Compound  System  Method  Remark  Result
RuO₄ + NH₃ + H₂ thermal ALD of Ru on an Ru(0001) substrate, reactants dosed in the order listed  doses: 10 Pa for 2 s then 100 Pa for 10 s then 100 Pa for 10 s, with 5 s purges  a mean-field microkinetic model on rev-vdW-DF2 (worse than guessing on published processes)  this model missed its lab check; the precursor may go on decomposing, so the real window may end far lower; the film may be impure  lowest temperature of the ALD window (scanned from 50 to 400 °C) 150 °C; highest temperature of the ALD window (scanned from 50 to 400 °C) 400 °C
thermal ALD of Rh on Rh(111) from Rh(acac)3, then H2  doses: 10 Pa for 2 s then 100 Pa for 10 s, with 5 s purges, acac: acetylacetonate  a mean-field microkinetic model on r2SCAN+rVV10//rev-vdW-DF2 (worse than guessing on published processes)  this model missed its lab check; the model has no sink for the precursor's carbon, so any that stays limits growth; the slab's lower magnetic state isn't used  lowest temperature of the ALD window (scanned from 50 to 400 °C) 225 °C